Simulation summary

Within ωB97M-V//ωB97X-D3(BJ), the gas-phase protolysis Cu(acac)2 + N2H4 → Cu(NH2NH)(acac) + Hacac (Hacac: acetylacetone (enol), acac: acetylacetonate) (remark: this method missed its lab check on activation energies; the saddle lies below the separated products) is found to have an activation enthalpy at 298 K relative to the separated reactants on the doublet surface of 50.7 kJ/mol.
the gas-phase reaction GeH3(SH) → GeH2 + H2S was studied in PBE0-D3(BJ) (remark: not checked against measurements; the saddle lies below the separated products), where its single-step barrier height in enthalpy at 298 K equals 192.6 kJ/mol and its single-step entropy of activation, ΔS‡, at 298 K and 1 bar equals 6 J/(mol K).
the gas-phase reaction GaEt3 → GaHEt2 + C2H4 was studied in PBE0-D3(BJ) (remark: the same calculation in ωB97M-V missed its lab check), where its single-step barrier height in enthalpy at 298 K equals 137.0 kJ/mol and its single-step entropy of activation, ΔS‡, at 298 K and 1 bar equals -20 J/(mol K).
Within ωB97M-V//ωB97X-D3(BJ), the gas-phase insertion MoF6 + SiCl2 → Mo(SiCl2F)F5 (remark: this method missed its lab check on activation energies) is found to have a singlet TS enthalpy relative to isolated reactants (T = 298 K) of 37.7 kJ/mol.
the gas-phase reaction YCp3 + H2O → YCp2(OH) + CpH was studied in CCSD(T)//PBE0-D3(BJ) (remark: not checked against measurements; the saddle lies below the separated products; the barrier from the reactants' complex may be much higher), where its ΔH^‡ at 298 K for one step, referenced to isolated reactants equals 18.1 kJ/mol.
Within PBE0-D3(BJ)//ωB97X-D3(BJ), the gas-phase oxidative addition Ir(acac)(CO)2 + Si2H6 → Ir(SiH3)2(acac)(CO)2 (acac: acetylacetonate) (remark: the same calculation in ωB97M-V missed its lab check on activation energies) is found to have a singlet TS enthalpy relative to isolated reactants (T = 298 K) of 69.2 kJ/mol.
the gas-phase reaction SiI3N(CH3)2 → SiIN(CH3)2 + I2 was studied in optB88-vdW//PBE0-D3(BJ) (remark: the same calculation in ωB97M-V missed its lab check on main-group barriers; the saddle lies below the separated products), where its activation enthalpy of an individual reaction step at 298 K equals 213.2 kJ/mol.
Within ωB97M(2)//PBE0-D3(BJ), the gas-phase reaction TeI2 + H2O → TeI(OH) + HI (remark: not checked against measurements; the barrier from the reactants' complex may be much higher) is found to have a ΔH^‡ at 298 K for one step, referenced to isolated reactants of 146.1 kJ/mol.